We ran r2SCAN meta-GGA on half-Heusler AlLiSi (at a temperature of 300 K) and found that its lattice thermal conductivity is 20 W m-1 K-1, its isotopically pure lattice thermal conductivity is 21 W m-1 K-1, its lattice contribution to the thermal conductivity with 100 nm grains is 13 W m-1 K-1, its thermal diffusivity due to phonons is 10 mm²/s, its ρc_v is 2.01 MJ/(m³ K) and its mode-heat-capacity-weighted average anharmonic linewidth as a percentage of frequency is 0.72.

When CsTlY2S4 (space group P-6m2) is calculated with r2SCAN+rVV10, the √⟨u²⟩ per Cartesian component for Cs at 298 K is 0.119 Å, the √⟨u²⟩ per Cartesian component for Tl at 298 K is 0.146 Å, the √⟨u²⟩ per Cartesian component for Y at 298 K is 0.088 Å and the √⟨u²⟩ per Cartesian component for S at 298 K is 0.094 Å.

When holes in the valence band of ordered Mg₀.₇₅Cd₀.₂₅O (space group Pmn2₁) is calculated with r2SCAN + SOC, the thermoelectric power (TEP) at 900 K with doping of 1e+18 per cubic centimetre is 859 μV K⁻¹, the thermoelectric power (TEP) at 900 K with doping of 1e+19 per cubic centimetre is 661 μV K⁻¹, the thermoelectric power (TEP) at 900 K with doping of 1e+20 per cubic centimetre is 462 μV K⁻¹ and the thermoelectric power (TEP) at 900 K with doping of 1e+21 per cubic centimetre is 265 μV K⁻¹.

We ran r2SCAN meta-GGA on ordered Ga₀.₇₅Al₀.₂₅P (space group P-43m) and found that its stiffness matrix element C11 is 141 GPa, its stiffness matrix element C12 is 62.4 GPa and its stiffness matrix element C44 is 71.1 GPa.

We ran r2SCAN+rVV10 and r2SCAN on Ba3Sb2O (space group Pbam) and found that its frequency of the most intense IR-active phonon is 256 cm-1, its IR intensity of the most intense mode is 678 km/mol, its total infrared absorption intensity is 2409 km/mol and its wavenumber of the highest-lying longitudinal polar phonon is 296 cm-1.

We ran HSE06 + SOC on free carriers (electrons) in FeOCl-type TiNI and found that its max. power factor/τ (T = 300 K) is 6.1 ×10¹⁰ W/(m K² s), its max. power factor/τ (T = 600 K) is 11 ×10¹⁰ W/(m K² s) and its max. power factor/τ (T = 900 K) is 16 ×10¹⁰ W/(m K² s).

When NbLiCs₂S₄ (space group P-1) is calculated with r2SCAN+rVV10 (remark: without LO-TO splitting), the highest-frequency Γ mode without LO–TO splitting is 462 cm-1.

We ran r2SCAN meta-GGA on MgTa2S4 (space group Imm2) (at 300 K) and found that its median group velocity of heat-carrying phonons along the direction of lowest thermal conductivity is 3.3 km/s and its κ-weighted median phonon lifetime for transport along the least conductive direction is 31 ps.

We ran r2SCAN+rVV10 on β-Hg₃K₂Ge₂S₈ and found that its K-projected mean phonon frequency is 109 cm-1, its Hg-projected mean phonon frequency is 67 cm-1, its Ge-projected mean phonon frequency is 211 cm-1 and its S-projected mean phonon frequency is 236 cm-1.

When holes in the valence band of ZnC₄N₂H₄I₂ (space group P2₁/m) is calculated with HSE06 + SOC, the thermoelectric power (TEP) at 600 K with doping of 1e+18 per cubic centimetre is 744 μV K⁻¹, the thermoelectric power (TEP) at 600 K with doping of 1e+19 per cubic centimetre is 545 μV K⁻¹, the thermoelectric power (TEP) at 600 K with doping of 1e+20 per cubic centimetre is 346 μV K⁻¹ and the thermoelectric power (TEP) at 600 K with doping of 1e+21 per cubic centimetre is 147 μV K⁻¹.

We ran r2SCAN+U on FeK₂P₂O₇ (space group P-42₁m) and found that its distance between the nearest phosphorus and oxygen atoms is 1.50 Å, its distance between the nearest iron and oxygen atoms is 2.00 Å and its distance between the nearest potassium and oxygen atoms is 2.75 Å.

When electrons in C24H20BRb (space group I-42m) is calculated with HSE06 + SOC, the thermoelectric power (TEP) at 600 K with doping of 1e+18 per cubic centimetre is -696 μV K⁻¹, the thermoelectric power (TEP) at 600 K with doping of 1e+19 per cubic centimetre is -498 μV K⁻¹, the thermoelectric power (TEP) at 600 K with doping of 1e+20 per cubic centimetre is -300 μV K⁻¹ and the thermoelectric power (TEP) at 600 K with doping of 1e+21 per cubic centimetre is -105 μV K⁻¹.